First-principles data

compound, space group, system, functional, remark, result
rhombohedral Ge3SiC6, R3m, -, r2SCAN+rVV10, -, DOS near EF (about ±0.2 eV) 0.129 states/eV per atom
rhombohedral Ni2AuSn4, R-3m, at p = 4 GPa, r2SCAN, -, DOS near EF (about ±0.2 eV) 0.321 states/eV per atom
RuMoN2, R-3m, -, r2SCAN, -, DOS near EF (about ±0.2 eV) 0.726 states/eV per atom; average Fermi velocity 4.496 10⁵ m/s
monoclinic Cu3AsTe4, Pm, -, LDA, -, DOS near EF (about ±0.2 eV) 0.547 states/eV per atom
V2Cr2Al5, Immm, "+2% biaxial strain in the (001) plane, other dimensions held", LDA, doubtful, DOS near EF (about ±0.2 eV) 0.787 states/eV per atom; spin polarization P close to the Fermi level -4.66 %; highest spin moment of any atom 1.669 Bohr magnetons
rhombohedral Hf2ZrN2, R3m, at p = 2.5 GPa, PBEsol, -, DOS near EF (about ±0.2 eV) 0.438 states/eV per atom
TaNi7, Fm-3m, -1.5% uniaxial strain along [110], r2SCAN-L, -, DOS near EF (about ±0.2 eV) 1.059 states/eV per atom
PtAg2CuAl4, P3m1, -, PBEsol, -, DOS near EF (about ±0.2 eV) 0.186 states/eV per atom